DFT results

According to r²SCAN, Na4AgF4Br (space group Cm) has a mean distance from Ag to its 6 nearest neighbours of 2.574 Å and a mean distance from Na to its 6 nearest neighbours of 2.518 Å.
According to r2SCAN+D3(BJ), Ag3AuTeSe (space group Cm, No. 8) has a mean distance from Ag to its 6 nearest neighbours of 2.821 Å and a mean distance from Au to its 6 nearest neighbours of 2.779 Å.
According to r²SCAN, Na3Ag2F4Br (space group Cm, No. 8) has a mean distance from Ag to its 6 nearest neighbours of 2.560 Å and a mean distance from Na to its 6 nearest neighbours of 2.532 Å.